Q: What does B3LYP-D4/C-PCM give for the first intermediate in the aqueous cleavage of the Si-H bond of SiH(GeH3)2-H (a cluster model of SiGe) by OH⁻ (3 further explicit waters, etchant at 1 mol/L, associative path; at this point: adduct)?
A: The distance between the central Si and the leaving H is 1.490 Å, the length of the new Si-O bond is 1.818 Å and the bond angle between the newly attached and departing groups is 95 °.

Task: estimate the HISS result for interstitial Cl in amorphous InGaZnO4 (cooled at 3 K/ps) (at a site where it rests at charge -1 as a chloride ion, with Cl bonded to Zn at 2.41 Å, In at 2.58 Å, Fermi level at the conduction band minimum, against ½Cl2) (remark: a learned potential made the glass; not checked against measurements; one site in one model).
Answer: formation energy at charge -1 -0.40 eV